At the HSE level, a Si vacancy with added 2 H near the interface of pseudomorphic Si0.5Ge0.5 on Si(001) (depth in Si = 3.4 Å, relative to interface 1) (remark: one site in one model; shallow levels aren't counted) shows a stable charge state at the VBM of Si0.5Ge0.5 of 0.00 e and a stable defect charge state at EF = EC of Si0.5Ge0.5 of -1 e. At the r²SCAN level, an ordinary Si-Si bond with an additional fluorine atom close to the interface between SiO2 and Si0.5Ge0.5(001) coherently strained to Si (z = 1.6 Å into Si0.5Ge0.5, with z = 0 at interface 1) (remark: one site in one model; shallow levels aren't counted; its depth differs with its charge) shows a stable charge state at the VBM of Si0.5Ge0.5 of 1 e and a stable defect charge state at EF = EC of Si0.5Ge0.5 of -1 e.